Calculated properties

G0W0@ωB97X-D3(BJ)//ωB97X-D3(BJ) predicts that gaseous Pd(OH)(dmap) (name: (1-dimethylamino-2-propoxo)(hydroxo)palladium) (remark: not checked against measurements) has an EB of occupied level 7 (numbered from the HOMO, degenerate levels grouped) of 11.6 eV, an EB of occupied level 8 (numbered from the HOMO, degenerate levels grouped) of 12.4 eV, an EB of occupied level 9 (numbered from the HOMO, degenerate levels grouped) of 13.0 eV, an EB of occupied level 10 (numbered from the HOMO, degenerate levels grouped) of 13.7 eV, an EB of occupied level 11 (numbered from the HOMO, degenerate levels grouped) of 14.1 eV and an EB of occupied level 12 (numbered from the HOMO, degenerate levels grouped) of 14.4 eV.

PBEsol + non-self-consistent spin-orbit coupling on rescaled r2SCAN geometries gives a freestanding 0.73 nm (001) film of hafnium disilicide (Cmcm) (number of atomic layers: 4, T: 300 K, transport axis: [100]) (remark: not checked against measurements) a ballistic conductance per width G/W at -0.2 eV relative to the Fermi level of 4.68 G₀/nm, a ballistic conductance per width G/W at -0.1 eV relative to the Fermi level of 3.91 G₀/nm, a ballistic conductance per width G/W at +0.1 eV relative to the Fermi level of 3.72 G₀/nm and a ballistic conductance per width G/W at +0.2 eV relative to the Fermi level of 3.78 G₀/nm.